r2SCAN+rVV10 run on P41212 Ti5Si4(001) on Pm-3m FeNi3(100) finished: work of separation = 4.60 J/m², shortest distance across = 2.21 Å, contact potential = -0.37 eV